Calculated properties

C4H7N5O in No. 2; r2SCAN+rVV10 shifted to the HSE06 gap; refractive index at 589 nm (at 42° from b) 1.50; refractive index at 589 nm (at 54° from b) 1.83; refractive index at 589 nm (at 48° from c) 1.98
K4Ag3O6 in No. 12; r2SCAN shifted to the HSE06 gap; refractive index at 589 nm (at 6° from a) 1.82; refractive index at 589 nm (nearly perpendicular to the ab plane) 2.22; refractive index at 589 nm (along b) 2.28